DFT results

ordered CsYS₁.₅Te₀.₅ in P3m1, (112̄0)-oriented surface, 4.1 Å thick
functional: r2SCAN+D3(BJ)
electron affinity (EA): 2.05 eV

Sn₂GeS₂Se₄, two-dimensional crystal
functional: DFT-LDA
electron affinity (EA): 5.76 eV

YScN2 in I41/amd, (110) surface, 9.9 Å film
functional: DFT (PBEsol)
electron affinity (EA): 2.48 eV

VOF₂ (vanadium(IV) oxyfluoride) in Imm2, two-dimensional crystal, number of layers: 1
functional: HSE06+D3
electron affinity (EA): 5.32 eV

WSi₂C₃ in I4̄m2, (100)-oriented surface, 6.2 Å thick
functional: HSE06 hybrid DFT
electron affinity (EA): 4.97 eV

KBrF₆ (potassium hexafluorobromate(V)) in R3̄m, (112̄0)-oriented surface, 11.5 Å thick
functional: DFT (PBEsol)
electron affinity (EA): 4.71 eV

InSbSnS in R3m, (112̄0)-oriented surface, 7.1 Å thick
functional: HISS+SOC
electron affinity (EA): 3.92 eV

ordered WSe₁.₅Te₀.₅ in P2/m, two-dimensional crystal, number of layers: 1
functional: DFT-LDA
remark: doubtful
electron affinity (EA): 4.05 eV

RbAgO₂ in C2/c, (100)-oriented surface, 6.5 Å thick
functional: DFT (PBEsol)
electron affinity (EA): 1.83 eV

Hf3Zr2Se10, neutral Hf-on-Zr antisite in a sheet, 30-atom cell
functional: optB86b-vdW
electron affinity (EA): 5.18 eV

MgZn2Se2Te in Imm2, (100) surface, 6.2 Å film
functional: DFT (PBEsol)
electron affinity (EA): 3.56 eV

CuPtF6 in R-3, (10-10) surface, 5.8 Å film
functional: r2SCAN+rVV10
electron affinity (EA): 8.72 eV